Simulation summary

## ZrMo2O8 [C2/c]
r2SCAN results
compression modulus: 96 GPa
experiment: ZrMo2O8 (α, P-31c): bulk modulus 17 GPa